Calculated properties

CrGeO4 (I41md), neutral missing O atom (next to 2 Cr and 1 Ge), 36-atom simulation cell, with respect to the elemental phases / DFT-PBEsol / energy of formation: 3.56 eV
platinum monoboride (P-3m1), (11-20) face, 4.6-Å-thick slab / DFT-r2SCAN / density of states within about 0.2 eV of the Fermi energy: 0.283 states/eV per atom
Fe3Mo3Co (I4mm) / DFT-PBEsol / mean atomic volume: 12.7 A^3/atom
ReSeTe, neutral antisite Te on the Se sublattice (site 2 of 2) in a sheet, supercell of 36 atoms / r2SCAN+D3(BJ) (remark: doubtful) / electron affinity (EA): 3.86 eV
Sn3S3Se2Te (Cm), nanosheet, 2 ML / HSE12s+SOC (remark: doubtful) / VBM depth below vacuum: 6.06 eV
BiInSb2Te6 (P1) / r2SCAN+D3(BJ) / theoretical occupied-unoccupied gap: 0.098 eV
SrPb3Ti4O12 (Amm2) / DFT-HSE06 / theoretical widest band gap in the vicinity of the Fermi level: 3.220 eV / theoretical occupied-unoccupied gap: 3.220 eV
Rh4Ni3Ge (I4/mmm), (100) face, 7.6-Å-thick slab / DFT-PBEsol / surface energy per unit area: 2.31 J/m²
CdPbAs2 (I-42d), neutral missing As atom, 32-atom simulation cell, with respect to the elemental phases / DFT-PBEsol / energy of formation: 0.41 eV
Cd2Hg3ZnS6 (P3m1) / DFT-r2SCAN / theoretical widest band gap in the vicinity of the Fermi level: 0.550 eV / theoretical occupied-unoccupied gap: 0.550 eV
ThCr2Si2-type LaCo2P2, (101) face, 3.5-Å-thick slab / DFT-PBEsol / mean nearest-neighbour (NN) spacing: 2.288 Å / slab thickness d between the centres of the outermost atoms: 2.344 Å / shortest interatomic distance: 2.125 Å
TlMnAsI6 (P312), (11-20) face, 11.0-Å-thick slab / DFT-PBEsol / VBM depth below vacuum: 5.38 eV
TiTa (P4/nmm), (100) surface, 4.9 Å film / DFT (LDA) / density of states within about 0.2 eV of the Fermi energy: 1.370 states/eV per atom
Pt3S2Te2Se2, nanosheet / SCAN (remark: doubtful: it includes the strain energy of another functional's geometry) / heat of formation: -0.47 eV atom⁻¹
AgFeS2O8 (C2/m), neutral O interstitial, 36-atom cell / DFT-HSE06 (remark: not the ground state) / theoretical widest band gap in the vicinity of the Fermi level: 2.782 eV / theoretical occupied-unoccupied gap: 2.782 eV / total magnetic moment per cell: 15 μB / largest on-site spin moment: 4.205 μB
TiCu3 (P63/mmc), Zn substituting for Cu, 1 in 18 / DFT-r2SCAN / density of states within about 0.4 eV of the Fermi energy: 0.827 states/eV per atom